Within r2SCAN+rVV10, Na$_{3}$YBr$_{6}$ (R$\bar{3}$, no. 148) is found to have a volumetric mass density of 3.50 g/cm^3, an energy above the convex hull of competing phases of 17 meV per atom and an E$_{coh}$ of 3.58 eV/atom.

Within r²SCAN, Li2CoOSe (Pmma) is found to have a volumetric mass density of 4.55 g/cm^3, an energy above the convex hull of competing phases of 65 meV per atom and an E$_{coh}$ of 3.96 eV/atom.

Within r²SCAN, ordered K$_{0.25}$Li$_{0.75}$I (Pmn2$_{1}$, no. 31) is found to have a net magnetization of 0.00 μ_B/atom.

Within PBE, Li$_{2}$ZnSi (F$\bar{4}$3m, no. 216) is found to have a volumetric mass density of 3.23 g/cm^3, an energy above the convex hull of competing phases of 23 meV per atom and an E$_{coh}$ of 2.49 eV/atom.

Cu$_{2}$O$_{3}$ (R$\bar{3}$c, no. 167) was studied in r²SCAN, where its maximum on-site magnetic moment equals 0.83 μ_B, its spontaneous magnetization equals 0.00 T and its energy change from FM to the most stable non-FM ordering equals -132.6 meV per magnetic atom.

RuV$_{2}$O$_{6}$ (P2$_{1}$/c, no. 14) was studied in r²SCAN, where its mean atomic volume equals 10.0 Å³ per atom.

Within HSE06, half-Heusler HfPtPb (F-43m) is found to have a calculated minimum direct band gap of 1.54 eV.

ordered In$_{0.5}$Ga$_{0.5}$I (Pmma, no. 51) was studied in rev-vdW-DF2, where its net magnetization equals 0.00 μ_B/atom.

Within HSE06, RbScCr2O8 (P-3m1) is found to have a calculated bandgap energy of 3.70 eV.

Within r²SCAN, CaHgSn (P6$_{3}$mc, no. 186) is found to have a volumetric mass density of 7.56 g/cm^3, an energy above the convex hull of competing phases of -58 meV per atom, an E$_{coh}$ of 2.54 eV/atom and an electronic DOS g(E$_{F}$) of 0.12 per eV per atom.

Rb$_{2}$CuInCl$_{6}$ (Fm$\bar{3}$m, no. 225) was studied in HSEsol, where its net magnetization equals 0.00 μ_B/atom.

CoBO$_{3}$ (C2/c, no. 15) was studied in r²SCAN, where its enthalpy of formation equals -1.88 eV/atom.

Within r2SCAN+U, CrPO$_{4}$ (I4$_{1}$md, no. 109) is found to have an enthalpy of formation of -2.15 eV/atom.

Within r²SCAN, Rb2TiIrO6 (Cmc21) is found to have a volumetric mass density of 6.08 g/cm^3 and an E$_{coh}$ of 4.90 eV/atom.

Tl$_{2}$ThCl$_{6}$ (P2$_{1}$/c, no. 14) was studied in PBE, where its calculated minimum direct band gap equals 4.34 eV.

Within G0W0@r2SCAN, before the exciton, CsGaSe$_{2}$-mC16 (C2/c, no. 15) is found to have a calculated G0W0 band gap without excitonic effects of 4.35 eV.